The neutral V_Sb defect in rhombohedral InSbGeTe4 (No. 160) (simulation box of 28 atoms) was studied in r2SCAN+rVV10, where its average nearest-neighbor outward relaxation at the defect site equals -0.011 Å and its maximum atomic displacement in the host lattice equals 0.251 Å.

Within r2SCAN, the P_N defect (next to 2 In, 3 Sc and 1 Y) in monoclinic Y3Sc2InN6 (yttrium scandium indium nitride) (No. 8) (1 out of 12) is found to have a length of lattice vector a of 17.50 Å, a unit-cell parameter b of 3.394 Å, a unit-cell edge length c of 5.951 Å, an average distance from the dopant site to its 6 nearest neighbors of 2.519 Å and a change in cell volume per atom of 5.063 %.

The (100) surface of Pd4Au2Cu5 (C2/m) (12.8 Å film) was studied in HSE06 (remark: doubtful: it includes the strain energy of another functional's geometry), where its γ_surf equals 1.47 J/m2.

hexagonal CoNi2InSb (cobalt nickel indium antimonide) (No. 187) was studied in AM05, where its electronic DOS in a window of about ±0.4 eV centered on the Fermi energy equals 0.837 states/eV per atom.

Within r2SCAN, the Sr_Yb defect in hexagonal Mg-Yb-Ga compound MgYbGa4 (No. 187) (1 out of 6) (remark: doubtful) is found to have a substitutional energy of 0.65 eV.

orthorhombic KCuS (potassium copper sulfide) (No. 62) was studied in PET-OMat-S (machine-learned potential), where its ΔEf equals -0.77 eV atom⁻¹.

Within HISS, a neutral N interstitial in Hf5CrN6 (P2/m) (24-atom cell) is found to have a net spin magnetic moment per cell of 5.184 μB.

Within vdW-DF3-opt1, the (010) face of monoclinic Zr2Ti2C3 (zirconium titanium carbide) (No. 12) (6.5 Å thick) is found to have a work function of 3.42 eV.